1. Hf-alloyed SrZrO$_3$ perovskite with 4 Hf on the Zr sublattice per 8 formula units, single quasirandom supercell, lattice fixed at its zero-stress parameters, P$\bar{1}$ phase, a ≤ b ≤ c in pseudocubic notation, single-domain state at 0 K: LDA (remark: the same calculation in r2SCAN+rVV10 missed its lab check) minimum principal static relative permittivity 28.1, middle eigenvalue of the static dielectric tensor 30.6, max. principal static k-value 32.0
2. perovskite PbTiO3, (110) film at -2% biaxial strain, space group Pm, pseudocubic axes a ≤ b, single domain at 0 K and fixed strain: PBEsol (remark: the same calculation in r2SCAN+rVV10 missed its lab check; the cell is polar, so this may be a frozen ferroelectric's response) minimum principal static relative permittivity 33.5, middle eigenvalue of the static dielectric tensor 159, max. principal static k-value 290
3. anatase TiO$_2$ co-doped with 1 In and 1 Sb on Ti sites per 16 formula units, lowest-energy arrangement identified, zero stress, space group P1, ideal anatase setting with a ≤ b, monodomain, clamped (constant-strain) response at 0 K: r²SCAN+rVV10 with PBEsol's Born charges and ε∞ (remark: this method missed its lab check; functionals disagree on whether it's polar; the cell is polar, so this may be a frozen ferroelectric's response) minimum principal static relative permittivity 24.3, middle eigenvalue of the static dielectric tensor 55.2, max. principal static k-value 81.4
4. anatase-phase TiO$_2$ with 1 Ti replaced by In and 1 O replaced by Cl in a cell of 16 formula units, most stable arrangement found, zero stress, space-group symmetry Pm, ideal anatase cell axes ordered a ≤ b, clamped single domain, 0 K: LDA (remark: the same calculation in r2SCAN+rVV10 missed its lab check; the cell is polar, so this may be a frozen ferroelectric's response) minimum principal static relative permittivity 25.2, middle eigenvalue of the static dielectric tensor 69.8, max. principal static k-value 78.9
5. In-doped BaTiO$_3$ perovskite with 1 In on Ti sites and 1 interstitial hydrogen per 8 f.u., most favorable arrangement found, cell and ions relaxed, space group P1, pseudo-cubic axes with a ≤ b ≤ c, monodomain fixed-strain response at 0 K: PBEsol (remark: the same calculation in r2SCAN+rVV10 missed its lab check; functionals disagree over twofold along one direction; the cell is polar, so this may be a frozen ferroelectric's response) minimum principal static relative permittivity 26.3, middle eigenvalue of the static dielectric tensor 41.0, max. principal static k-value 66.5
6. rutile TiO$_2$ codoped with 1 Y_Ti and 1 P_Ti per 16 f.u., configuration: lowest energy found, geometry: stress-free, space group: P1, axes: ideal rutile with a ≤ b, single domain, 0 K, fixed strain: PBEsol (remark: the same calculation in r2SCAN+rVV10 missed its lab check; the rutile cell can't hold a distortion that may lower it; the cell is polar, so this may be a frozen ferroelectric's response; undoped rutile TiO2 comes out much too soft) minimum principal static relative permittivity 90.5, middle eigenvalue of the static dielectric tensor 213, max. principal static k-value 313
7. (100) TiO$_2$/ZrO$_2$ SL (anatase), 2 and 2 cation planes in turn, stress-free, space group Pc, the ideal anatase cell's axes, single domain at 0 K and fixed strain: LDA (remark: the same calculation in r2SCAN+rVV10 missed its lab check; its symmetry isn't settled) minimum principal static relative permittivity 21.9, middle eigenvalue of the static dielectric tensor 25.8, max. principal static k-value 73.6
8. rock-salt MgO with 4 Y for Mg and 2 Mg vacancies per 16 formula units, most favorable arrangement found, cell and ions relaxed, space group C2, pseudo-cubic axes with a ≤ b ≤ c, monodomain fixed-strain response at 0 K: LDA (remark: the same calculation in r2SCAN+rVV10 missed its lab check; r2SCAN+rVV10 misses the rise in permittivity seen in real (Be,Mg)O films) minimum principal static relative permittivity 11.0, middle eigenvalue of the static dielectric tensor 26.0, max. principal static k-value 29.3
9. LaLuO$_3$ (perovskite), single-domain (111) film, +2% epitaxial strain, P21/c phase, pseudocubic setting a ≤ b ≤ c, T = 0 K, fixed strain: r²SCAN+rVV10 with PBEsol's Born charges and ε∞ (remark: not checked against measurements) minimum principal static relative permittivity 26.8, middle eigenvalue of the static dielectric tensor 29.9, max. principal static k-value 34.8
10. perovskite SrZrO$_3$:Nb,N (1 Nb_Zr + 1 N_O per 8 f.u.), most favorable arrangement found, cell and ions relaxed, space group P1, pseudo-cubic axes with a ≤ b ≤ c, monodomain fixed-strain response at 0 K: PBEsol (remark: the same calculation in r2SCAN+rVV10 missed its lab check; the cell is polar, so this may be a frozen ferroelectric's response) minimum principal static relative permittivity 36.2, middle eigenvalue of the static dielectric tensor 42.1, max. principal static k-value 47.1
11. K-doped perovskite SrHfO$_3$ with 1 V_O (2 K_Sr per 8 f.u.), most stable configuration found, fully relaxed, Pm symmetry, pseudocubic a ≤ b ≤ c, clamped single-domain values at 0 K: LDA (remark: the same calculation in r2SCAN+rVV10 missed its lab check) minimum principal static relative permittivity 24.1, middle eigenvalue of the static dielectric tensor 26.0, max. principal static k-value 29.0
12. Pb-alloyed BaTiO$_3$ perovskite with 1 Pb on the Ba sublattice per 8 formula units, monodomain R3m crystal, stress-free lattice, a ≤ b ≤ c in the pseudocubic frame, fixed-strain values at 0 K: PBEsol (remark: the same calculation in r2SCAN+rVV10 missed its lab check; the cell is polar, so this may be a frozen ferroelectric's response) minimum principal static relative permittivity 37.4, middle eigenvalue of the static dielectric tensor 90.5, max. principal static k-value 90.5
13. Ge-alloyed SrZrO$_3$ perovskite with 1 Ge on the Zr sublattice per 8 formula units, monodomain P$\bar{1}$ crystal, stress-free lattice, a ≤ b ≤ c in the pseudocubic frame, fixed-strain values at 0 K: PBEsol (remark: the same calculation in r2SCAN+rVV10 missed its lab check) minimum principal static relative permittivity 34.2, middle eigenvalue of the static dielectric tensor 35.1, max. principal static k-value 53.5
14. rutile-phase TiO$_2$ doped substitutionally with 2 La in place of Ti and interstitially with 2 Li per 8 formula units, configuration: lowest energy found, geometry: stress-free, space group: P1, axes: ideal rutile with a ≤ b, single domain, 0 K, fixed strain: PBEsol (remark: the same calculation in r2SCAN+rVV10 missed its lab check; the rutile cell is partly reconstructed; undoped rutile TiO2 comes out much too soft) minimum principal static relative permittivity 14.9, middle eigenvalue of the static dielectric tensor 20.2, max. principal static k-value 30.3